Relaxed structures from a DFT study of an O vacancy near the interface of SiO2 on 4H-SiC(1-100)

They can include metastable forms and reference structures, such as a clean host or a free molecule. Learned potentials proposed many of the starting structures, and made any amorphous part.

A periodic cell (C160H8O137Si224, charge +2), relaxed in HSE06:
529
Lattice="12.3112 10.0772 0 -12.3112 10.0772 0 -0.1149 0.7693 25.09" pbc="T T T"
Si -4.684 5.166 0.187
Si 4.537 5.282 0.19
C -4.545 7.072 0.202
C 7.767 7.071 0.212
C -7.701 7.193 0.164
C 4.614 7.194 0.167
H -9.27 10.027 0.188
H 3.045 10.028 0.186
Si -4.683 15.243 0.195
Si 4.531 15.358 0.184
Si 1.487 5.296 0.33
C 1.497 7.185 0.255
Si 1.485 15.37 0.33
C 1.495 17.259 0.259
Si -1.559 5.146 0.36
C -1.566 7.038 0.374
Si -1.559 15.224 0.366
C -1.567 17.115 0.382
Si 3.035 2.786 1.142
C -3.157 4.542 1.136
Si -9.249 7.762 1.141
Si -6.142 7.772 1.058
Si 3.064 7.764 1.139
Si 6.171 7.772 1.065
Si 6.101 12.77 1.148
Si 3.033 12.863 1.135
C -3.156 14.62 1.142
C -6.23 14.655 1.067
C 6.079 14.655 1.058
Si -0.011 2.649 1.168
Si -3.123 2.697 1.236
C -0.007 4.536 1.183
C 3.043 4.68 1.197
Si -3.095 7.758 1.203
Si -0.027 7.761 1.19
Si 9.217 7.757 1.212
C -9.263 9.63 1.212
C -0.073 9.64 1.207
C 3.05 9.632 1.21
C -6.14 9.655 1.173
C -3.116 9.654 1.193
C 6.173 9.655 1.176
C 9.196 9.652 1.198
Si -0.013 12.727 1.169
Si -6.21 12.77 1.151
Si -3.123 12.775 1.239
C -0.008 14.613 1.188
C 3.041 14.756 1.2
Si -0.028 17.837 1.195
C -0.073 19.715 1.211
C 1.533 2.086 2.041
Si -7.713 10.28 2.031
Si 1.503 10.273 2.046
Si 4.599 10.282 2.031
C -7.754 12.179 2.019
C 1.532 12.166 2.039
C 4.557 12.181 2.016
C -1.564 2.08 2.08
Si -10.808 10.271 2.05
Si -4.643 10.269 2.097
Si -1.586 10.265 2.103
Si 7.669 10.268 2.1
Si 10.726 10.263 2.106
C -4.674 12.164 2.08
C -1.565 12.159 2.083
C 7.637 12.164 2.077
Si -6.198 5.219 2.875
Si -3.131 5.213 2.915
Si -0.026 5.202 2.949
Si 6.116 5.219 2.882
C -6.161 7.118 2.858
C -0.024 7.102 2.949
C 3.06 7.141 2.928
C 6.153 7.118 2.866
Si -3.128 15.29 2.923
C 3.057 17.216 2.931
Si 3.053 5.254 2.952
C -3.103 7.108 2.953
Si -0.027 15.279 2.955
Si 3.051 15.33 2.959
C -3.102 17.186 2.963
C -0.025 17.179 2.955
Si -1.568 2.703 3.835
Si 1.516 2.707 3.816
C -4.667 4.595 3.802
C -1.585 4.591 3.817
C 1.519 4.596 3.835
C 4.591 4.603 3.813
Si -4.647 7.738 3.808
Si -1.564 7.734 3.833
Si 7.666 7.737 3.82
Si -7.704 7.753 3.785
Si 1.516 7.75 3.821
Si 4.609 7.755 3.787
C -10.809 9.635 3.83
C -7.713 9.641 3.813
C 1.502 9.637 3.826
C 4.599 9.643 3.814
Si -7.736 12.789 3.803
Si -4.657 12.785 3.835
Si -1.569 12.783 3.839
Si 1.514 12.786 3.816
Si 4.576 12.789 3.803
Si 7.654 12.785 3.83
C -4.663 14.673 3.812
C -1.583 14.67 3.825
C 1.513 14.674 3.847
C 4.594 14.679 3.818
Si -1.563 17.809 3.844
Si 1.514 17.825 3.827
C -4.641 9.625 3.854
C -1.575 9.622 3.859
C 7.671 9.625 3.858
C 10.737 9.62 3.864
Si -0.03 0.183 4.723
C -0.028 2.079 4.709
Si -9.262 10.263 4.698
Si -6.185 10.266 4.709
Si -3.108 10.262 4.733
Si -0.031 10.266 4.717
Si 3.049 10.263 4.695
Si 6.128 10.268 4.711
Si 9.205 10.259 4.737
C -9.265 12.159 4.702
C -6.196 12.159 4.698
C -3.11 12.159 4.726
C -0.029 12.162 4.713
C 3.045 12.158 4.699
C 6.117 12.161 4.699
C 9.201 12.157 4.719
Si -4.654 5.229 5.576
Si -1.578 5.227 5.587
Si 1.513 5.228 5.594
Si 4.593 5.231 5.581
C -7.712 7.125 5.577
C -4.647 7.12 5.586
C -1.569 7.117 5.608
C 1.513 7.122 5.605
C 4.6 7.127 5.581
C 7.667 7.12 5.602
Si -4.649 15.306 5.588
Si -1.576 15.305 5.598
Si 1.502 15.306 5.612
Si 4.597 15.307 5.592
C -1.567 17.194 5.62
C 1.508 17.199 5.613
Si -0.037 2.703 6.472
C -3.12 4.596 6.476
C -0.03 4.593 6.461
C 3.053 4.599 6.489
Si -6.177 7.746 6.468
Si -3.111 7.747 6.477
Si -0.033 7.747 6.483
Si 3.056 7.745 6.476
Si 6.133 7.75 6.475
C -9.266 9.633 6.48
C -6.181 9.633 6.484
C -3.101 9.635 6.505
C -0.035 9.634 6.493
C 3.044 9.632 6.479
C 6.134 9.637 6.488
C 9.21 9.632 6.51
Si -9.27 12.784 6.463
Si -6.186 12.783 6.457
Si -3.105 12.786 6.494
Si -0.04 12.788 6.478
Si 3.038 12.783 6.459
Si 6.131 12.786 6.46
Si 9.207 12.784 6.482
C -6.188 14.671 6.466
C -3.107 14.675 6.493
C -0.046 14.677 6.501
C 3.05 14.673 6.487
C 6.137 14.673 6.489
Si -3.105 17.822 6.496
Si -0.034 17.819 6.504
Si 3.057 17.822 6.474
C -0.033 19.706 6.503
Si -7.725 10.262 7.345
Si 4.587 10.261 7.341
C -7.725 12.157 7.323
C 4.585 12.154 7.313
C -1.568 2.078 7.386
C 1.495 2.08 7.352
Si -10.807 10.261 7.37
Si -4.642 10.265 7.37
Si -1.564 10.274 7.386
Si 1.5 10.264 7.361
Si 7.675 10.272 7.373
Si 10.747 10.261 7.394
C -4.651 12.159 7.362
C -1.563 12.172 7.401
C 1.492 12.157 7.351
C 7.67 12.169 7.366
Si -3.115 5.234 8.243
Si -0.028 5.227 8.215
C -6.166 7.12 8.244
Si -6.179 15.307 8.221
Si 3.048 5.225 8.264
C -3.114 7.124 8.254
C -0.043 7.119 8.265
C 3.054 7.119 8.274
C 6.14 7.122 8.256
Si -3.101 15.308 8.268
Si -0.058 15.306 8.279
Si 3.045 15.305 8.254
Si 6.148 15.309 8.259
C -3.102 17.201 8.282
C -0.045 17.199 8.298
C 3.058 17.197 8.262
Si 4.583 12.783 9.047
Si 1.479 2.695 9.11
C -1.557 4.588 9.077
C 1.489 4.589 9.14
C 4.608 4.593 9.144
Si -7.694 7.742 9.119
Si -4.643 7.747 9.149
Si 1.493 7.744 9.133
Si 4.612 7.737 9.136
Si -1.592 7.76 9.143
C -7.72 9.622 9.116
C -4.635 9.634 9.149
C 1.49 9.627 9.146
C 4.592 9.617 9.116
C 7.685 9.644 9.15
Si -7.72 12.776 9.067
Si -4.652 12.787 9.123
Si 1.475 12.774 9.109
Si 7.68 12.803 9.13
C -4.658 14.676 9.104
C 1.486 14.665 9.138
C 4.602 14.671 9.13
Si 1.512 17.82 9.144
Si -1.566 2.701 9.16
C -4.627 4.614 9.205
Si 7.676 7.757 9.153
C -10.814 9.627 9.156
C -1.56 9.645 9.167
C 10.746 9.643 9.187
Si -1.564 12.793 9.187
C -1.584 14.687 9.23
Si -1.585 17.83 9.198
C -9.263 12.12 9.9
C 3.046 12.119 9.887
C 6.105 12.15 9.918
Si -9.256 10.222 9.999
Si 3.049 10.225 9.979
Si -6.189 10.267 9.987
Si -3.098 10.276 10.042
Si 6.128 10.264 9.973
C -6.214 12.151 9.964
C -3.12 12.161 10.025
C -0.025 2.084 10.082
Si -0.031 10.264 10.079
Si 9.213 10.297 10.063
C -0.014 12.171 10.112
C 9.192 12.189 10.065
Si -0.028 20.338 10.082
Si -1.559 5.234 10.792
Si -4.658 15.32 10.843
Si 1.44 5.242 10.901
Si 4.684 5.225 10.912
C -7.656 7.127 10.902
C -1.627 7.136 10.924
C 1.479 7.121 10.925
C 7.675 7.141 10.942
C -4.649 7.153 10.949
Si 1.47 15.313 10.893
Si 4.611 15.318 10.89
C 1.522 17.202 10.926
Si -4.608 5.27 11.009
C 4.644 7.116 10.952
Si -1.595 15.341 11.041
C -1.603 17.238 11.026
Si -9.287 12.742 11.591
Si 6.06 12.741 11.634
Si 3.023 12.763 11.572
C 3.031 4.567 11.678
Si 3.054 7.713 11.724
C 6.141 9.69 11.746
Si -6.257 12.75 11.714
C 3.034 14.649 11.691
C -2.983 4.624 11.823
C -0.077 4.621 11.839
Si -0.088 7.733 11.797
Si -6.156 7.824 11.826
Si 6.178 7.819 11.83
C -9.244 9.58 11.797
C 3.055 9.564 11.768
C -6.189 9.695 11.76
C -3.091 9.695 11.835
Si -3.107 12.764 11.793
C -6.12 14.629 11.849
C -3.198 14.646 11.799
C 6.115 14.647 11.836
Si -0.016 17.835 11.825
Si 3.111 17.785 11.752
Si -0.045 2.737 11.871
Si -3.151 7.821 11.857
C -0.032 9.605 11.885
C 9.202 9.728 11.857
Si -0.018 12.828 11.921
Si 9.209 12.818 11.858
C -0.026 14.723 11.939
Si -3.151 17.919 11.887
C -0.022 19.702 11.896
C 4.516 12.128 12.532
C 1.58 2.071 12.625
Si 4.585 10.245 12.607
C 1.618 12.119 12.642
C -7.829 12.194 12.62
C -4.718 12.2 12.634
C -1.577 2.088 12.733
Si -10.752 10.231 12.697
Si 1.554 10.205 12.682
Si -7.729 10.287 12.661
Si -4.668 10.33 12.667
Si 7.626 10.381 12.687
C -1.578 12.165 12.712
C 7.542 12.282 12.659
Si -1.556 10.292 12.788
Si 10.757 10.295 12.806
O -2.47 5.114 13.103
O -3.634 15.033 13.149
Si 3.254 5.343 13.247
O 3.109 6.913 13.24
O 3.339 16.98 13.2
O -0.283 6.989 13.261
O 0.039 17.156 13.321
Si -0.843 5.444 13.359
Si 3.055 15.398 13.355
O -5.972 7.509 13.456
O -3.395 7.54 13.48
O 6.357 7.532 13.464
Si -5.166 14.52 13.512
O -3.37 17.671 13.514
Si 6.172 14.407 13.65
Si 0.177 15.562 13.63
H -1.642 12.55 13.739
H -1.578 2.463 13.764
O 7.113 13.049 13.839
O 2.026 2.628 13.899
O 2.154 12.59 13.931
O -5.004 12.914 13.871
H 4.607 9.829 14.025
H -7.684 9.841 14.066
Si 3.783 12.726 14.073
Si -8.648 12.844 14.145
O 4.287 14.407 14.094
O -4.718 9.717 14.177
O 1.756 9.688 14.203
O -10.56 9.771 14.238
O 7.571 9.761 14.192
O 1.692 15.25 14.184
Si -4.687 8.091 14.33
Si 7.632 8.133 14.341
O 3.799 4.443 14.414
O -1.486 9.83 14.356
O 10.82 9.836 14.378
O -5.806 15.184 14.799
O -0.819 15.167 14.827
O -0.578 5.019 14.878
O -5.76 5.194 14.91
O -8.19 12.193 15.509
O 4.259 12.196 15.478
Si 1.774 8.986 15.662
O 2.818 17.851 15.737
Si 1.775 19.105 15.677
O 2.802 7.722 15.751
O -4.66 7.819 15.922
O 7.638 7.852 15.926
O 0.244 8.525 15.937
Si -1.114 9.421 15.884
O 0.251 18.615 15.947
Si -1.118 19.494 15.907
Si -0.882 4.664 16.425
Si -0.924 14.765 16.393
Si -6.194 15.234 16.369
O -1.232 3.09 16.497
O 5.09 6.405 16.489
O -1.247 13.182 16.454
Si 6.109 15.288 16.483
O -7.251 6.432 16.572
O -2.352 8.69 16.581
O -2.352 18.751 16.605
O 2.305 10.098 16.724
O -10.02 10.11 16.775
O -0.766 10.703 16.778
O 11.533 10.69 16.819
Si 3.993 7.518 16.856
Si -8.346 7.567 16.88
Si 4.217 12.921 16.939
O -2.144 5.452 17.034
Si -8.107 12.931 16.956
O -6.805 13.856 16.951
O 5.494 13.882 16.993
O 4.629 9.018 17.092
O -7.687 9.05 17.134
O 2.965 13.927 17.065
O -4.807 15.315 17.124
O -2.134 15.537 17.105
O 2.98 3.883 17.156
Si -3.792 8.356 17.232
Si 8.506 8.358 17.243
O 0.492 15.011 17.168
O 0.488 4.927 17.264
O -4.837 5.263 17.261
Si -0.569 2.017 17.511
Si -0.587 12.111 17.472
O 0.984 2.405 17.745
Si 3.595 10.138 17.719
O 0.963 12.496 17.72
Si -8.723 10.169 17.76
Si 1.569 3.905 17.926
O 4.19 11.638 17.914
O -8.111 11.659 17.95
Si 1.561 13.995 17.859
Si -3.448 5.53 17.999
O -4.525 9.629 17.963
O 7.79 9.643 17.971
Si -3.494 15.598 17.982
O 3.254 7.109 18.235
O 3.188 17.241 18.24
O -3.587 7.136 18.313
O -3.659 17.199 18.313
O -1.26 12.211 18.922
O -1.229 2.133 18.966
O -3.365 4.364 19.134
O -3.46 14.436 19.121
O -9.127 9.635 19.23
O 3.182 9.599 19.184
O 1.863 14.39 19.388
O 1.86 4.286 19.453
Si -4.294 10.203 19.504
Si 8.024 10.213 19.511
Si 3.334 8.025 19.575
Si -8.994 8.053 19.594
O -2.725 9.785 19.633
O 9.592 9.793 19.643
O -4.423 11.863 19.779
O 7.902 11.878 19.771
O -7.503 7.785 20.14
O 4.817 7.794 20.152
Si -3.762 13.332 20.307
Si 8.576 13.338 20.309
O -0.615 8.166 20.374
O -0.621 18.242 20.38
O 2.081 7.63 20.479
O -5.309 9.319 20.463
O 7.009 9.329 20.471
Si -1.028 12.248 20.526
O 2.081 17.729 20.513
Si -1.021 2.162 20.573
Si -1.641 9.382 20.761
Si -1.644 19.455 20.774
Si 1.217 4.332 20.933
Si 1.226 14.416 20.879
O -0.785 10.734 21.049
O 0.204 13.171 20.997
O 0.42 15.819 21.044
O -2.405 2.798 21.105
O 0.196 3.089 21.071
O 0.415 5.741 21.075
Si 0.615 7.351 21.091
Si -6.214 8.079 21.069
Si 6.109 8.083 21.077
O 11.528 10.72 21.083
O -2.403 12.893 21.071
Si 0.61 17.429 21.097
O -5.391 6.689 21.245
O 6.929 6.691 21.253
O -4.528 14.273 21.424
O 7.789 14.285 21.403
O 2.449 4.131 21.988
O -2.635 8.989 21.962
O 9.665 8.977 21.966
O 2.439 14.219 21.963
Si -4.516 5.66 22.159
Si -4.518 15.731 22.169
O -3.081 6.442 22.349
O -3.08 16.508 22.364
O -6.839 8.36 22.524
O 5.485 8.361 22.533
O 0.631 7.897 22.596
O 0.615 17.96 22.608
Si -2.942 7.899 23.079
O -9.382 8.975 23.14
O 2.938 8.979 23.14
Si -2.945 17.969 23.088
Si 2.757 4.507 23.527
Si 2.745 14.585 23.509
Si -7.842 8.938 23.625
Si 4.476 8.938 23.629
O -4.994 5.469 23.711
Si 1.41 8.797 23.664
O -11.55 10.298 23.706
O 0.764 10.304 23.704
O -4.999 15.547 23.721
Si 1.403 18.868 23.667
O 4.104 5.418 23.777
O -7.344 10.497 23.758
O 4.969 10.499 23.761
O 4.092 15.497 23.769
O 1.47 5.42 23.928
O -4.315 8.242 23.921
O 7.995 8.238 23.93
O 10.493 10.948 23.916
O -4.664 10.981 23.879
O -1.819 10.951 23.912
O 7.649 10.977 23.882
O 1.461 15.496 23.925
H -1.626 5.5 24.04
H -1.623 15.577 24.046
O -1.669 8.118 24.062
O -1.674 18.196 24.07
Si -0.329 1.036 24.583
O 2.869 3.259 24.594
Si -0.33 11.117 24.58
Si -6.139 11.198 24.57
Si 6.175 11.197 24.572
Si -3.242 11.288 24.618
Si 9.07 11.284 24.621
O 2.863 13.341 24.583
O -0.09 2.652 24.784
O -0.093 12.733 24.784
O -6.351 12.804 24.766
O 5.963 12.803 24.764
O -3.231 12.907 24.831
O 9.081 12.904 24.83
